Simulation summary

With HSE06 on r2SCAN geometries, we obtain for a single Ag interstitial in borosilicate glass containing four B per 15 Si atoms (charge 0, mean over cells) (remark: not checked against measurements; the glass is a bond-switching model) an overall barrier to travel 10 Å from the most stable position of 0.57 eV.
With r2SCAN+rVV10 on r2SCAN geometries, we obtain for interstitial Co in amorphous Zn2SiO4 (charge +2, mean over cells) (remark: not checked against measurements; a learned potential made the glass) an overall barrier to travel 10 Å from the most stable position of 1.83 eV.
Calculations on an added Ir atom in borophosphosilicate glass, 3 B + 2 P per 14 Si (charge 0, mean over cells) with DD-PBE0 on r2SCAN geometries (remark: not checked against measurements; the glass is a bond-switching model) yield an overall barrier to travel 10 Å from the most stable position of 2.52 eV.
With DD-PBE0 on r2SCAN geometries, we obtain for an extra Rh atom in H-free amorphous silicon oxycarbide with 9% C (charge +1, mean over cells) (remark: not checked against measurements; the glass is a bond-switching model; an electronic state is unsure) an overall barrier to travel 10 Å from the most stable position of 1.81 eV.